Compound; Space group; System; Theory; Remark; CBM effective mass [m0]; lab value
YInN2; R-3m; -; DFT-r2SCAN; -; 0.39; -
antifluorite Li2Se; Fm-3m; -; WC; -; 0.37; -
GaAl3N4; I-42m; -; AM05; doubtful; 0.38; -
cubic perovskite CsCdF3; Pm-3m; -; DFT-PBEsol; -; 0.40; -
cubic BAs; F-43m; +2.4% biaxial strain in the (111) plane, other dimensions held; PBE+D2; -; 0.31; -
B2NP; I-42d; -; DFT-PBEsol; -; 0.33; -
Li8TeS3; Pm-3m; -; r2SCAN+D3(BJ); -; 0.39; -
KAsS2; R-3m; -; WC; -; 0.22; -
CsO3Cl; R3m; on the lattice of RbO3Cl; DFT-r2SCAN; -; 1.22; -
ScAlN2; R3m; +1% uniaxial strain along [1-100]; DFT-PBEsol; doubtful; 1.62; -
SrMg2N2; P-3m1; +1.6% biaxial strain in the (0001) plane; DFT-r2SCAN; -; 0.22; -
zinc-blende ZnSe; F-43m; -1.5% biaxial strain in the (001) plane; AM05; -; 0.10; unstrained ZnSe (F-43m): electron mass 0.142 m_e